Simulation summary

With DD-r2SCAN, we obtain for an iron substitutional on aluminum (Fe_Al) in sapphire (Al2O3) (net spin 2 μB at charge +1 and 3 μB at charge 0, in a metastable form at charge 0) (remark: a lower electronic state was found; such values missed their lab check) a free-to-bound emission linewidth at 0 K (electron capture in charge state +1) of 0.85 eV and a photoluminescence linewidth at 0 K for recombination of a valence-band hole with the defect in charge state 0 of 0.71 eV.
Calculations on Se on N's site in beta-Si3N4 (space group P63/m) (on the N site with 3 Si neighbours at a mean 1.73 Å, net spin 1 μB at charge 0 and 0 μB at charge -1) with HSE06 (remark: one charge is never the lowest (negative U); such values missed their lab check) yield a free-to-bound emission linewidth at 0 K (electron capture in charge state 0) of 0.64 eV and a photoluminescence linewidth at 0 K for recombination of a valence-band hole with the defect in charge state -1 of 0.61 eV.
With HISS, we obtain for a vacancy–boron defect pair (Vac_Ga–B_Ga) in wurtzite GaN (net spin 3 μB at charge 0 and 2 μB at charge -1, in a metastable form at charge -1) (remark: the spin is unsure; such values missed their lab check) a free-to-bound emission linewidth at 0 K (electron capture in charge state 0) of 0.44 eV and a photoluminescence linewidth at 0 K for recombination of a valence-band hole with the defect in charge state -1 of 0.41 eV.
With r2SCAN, we obtain for a nickel–sulfur defect pair (Ni_i–S_Si) in c-Si (net spin 1 μB at charge +1 and 0 μB at charge 0, in a metastable form at charge +1) (remark: it has rearranged away from the named sites; such values missed their lab check) a free-to-bound emission linewidth at 0 K (electron capture in charge state +1) of 0.11 eV.
With HISS, we obtain for a palladium substitutional on hafnium (Pd_Hf) in baddeleyite-type HfO2 (net spin 2 μB at charge +2 and 1 μB at charge +1) (remark: such values missed their lab check) a free-to-bound emission linewidth at 0 K (electron capture in charge state +2) of 0.47 eV.
Calculations on Ag on Si's site in 4H-SiC (space group P63mc) (on the hexagonal site of Si, net spin 3 μB at charge 0 and 2 μB at charge -1) with r2SCAN (remark: the spin is unsure; such values missed their lab check) yield a free-to-bound emission linewidth at 0 K (electron capture in charge state 0) of 0.32 eV and a photoluminescence linewidth at 0 K for recombination of a valence-band hole with the defect in charge state -1 of 0.32 eV.
With HSE06, we obtain for copper at an interstitial site (Cu_i) in α-quartz SiO2 (net spin 1 μB at charge 0 and 0 μB at charge -1, in a metastable form at charge -1) (remark: one charge is never the lowest (negative U); such values missed their lab check) a photoluminescence linewidth at 0 K for recombination of a valence-band hole with the defect in charge state -1 of 0.63 eV.
With HSE06, we obtain for C on O's site in beta-Ga2O3 (space group C2/m) (on the O site with 3 Ga neighbours at a mean 1.87 Å, net spin 0 μB at charge +2 and 1 μB at charge +1, in a metastable form at charge +2) (remark: one charge is never the lowest (negative U); a lower electronic state was found; such values missed their lab check) a free-to-bound emission linewidth at 0 K (electron capture in charge state +2) of 0.59 eV.